First-principles data

Calculations on CoMnPd2Pt8 [No. 107] with MACE-MPA-0 (machine-learned potential) yield a formation energy per atom of -0.1 eV per atom.

Calculations on orthorhombic perovskite BaO3Ti (+5.4% shear deformation between [001] and [010]) with r²SCAN (remark: doubtful) yield a conduction-band effective mass of 0.68 m₀. Experiment gives unstrained BaO3Ti (P4mm) an electron mass of 6.5 m_e.

Calculations on Au2Ga2SSe3 [No. 42] with r²SCAN yield an orientationally averaged effective hole mass (harmonic average) of 0.570 m₀.

Calculations on Co6HfSi6TaTi [No. 42] (under 10 GPa pressure) with r²SCAN yield a lattice parameter a of 5.069 Å, a b of 9.457 Å, a c-axis length of 15.21 Å, a density of 8.468 g/cm3, an average nearest-neighbor distance of 2.291 Å and a d_min(Co–first shell) of 2.163 Å.

Calculations on BaZn2 [C2/c] with HSEsol yield a N(E) within ~0.4 eV of E_F of 0.535 states/eV per atom.

With PET-MAD-S 1.6 (machine-learned potential), we obtain for In4NP2Sb [No. 25] a θ_D^el of 255.5 K.

With PBEsol, we obtain for Fe6AlSi [P4/mmm] a net magnetization of 1.6 μB per atom. Measurements on Fe3Al0.5Si0.5 (alloy, Fm-3m) find a saturation moment per atom of 1.18 μB (spontaneous magnetisation at 300 K, vibrating sample magnetometer).

Calculations on CoFe [No. 164] with PET-OMat-S (machine-learned potential) (remark: not the ground state) yield a formation energy per atom of 0.1 eV per atom.

Calculations on As2Bi3Ga5 [No. 119] (lattice parameters set to Ga5As2Sb3 values) with PBEsol yield a N(E) within ~0.2 eV of E_F of 0.066 states/eV per atom.

With PET-MAD-S 1.6 (machine-learned potential), we obtain for ZrIr2SiGe [I4mm] (-3% uniaxial strain along [001]) a cell volume per atom of 16 Å^3/atom.

Calculations on UFe4Si4 [I4/m] (+3.6% biaxial strain in the (001) plane, other dimensions held) with HISS (remark: not the ground state) yield a N(E) within ~0.2 eV of E_F of 0.197 states/eV per atom, a spin polarization around the Fermi energy of -19.25 % and a largest local magnetic moment (spin contribution) of 2.046 μB.

Calculations on FeIr4Cd3 [P4/mmm] with PBEsol yield a cell volume per atom of 15 Å^3/atom.

Calculations on AgGa4NiPt2 [No. 6] with HSE06 yield a formation energy per atom of -0.5 eV per atom.

With MS2, we obtain for rhombohedral perovskite CoLaO3 (+1% (0001) biaxial strain, out-of-plane dimension fixed) a strain energy of 2.661 meV atom⁻¹ and an average in-plane stress (tensile positive) of 4.472 GPa.

With r²SCAN, we obtain for Hf2TaVGe2 [Immm] a cell volume per atom of 17 Å^3/atom.

Calculations on Al2Ni3Rh3 [No. 47] with MACE-MPA-0 (machine-learned potential) yield a bulk modulus B_0 of 195 GPa.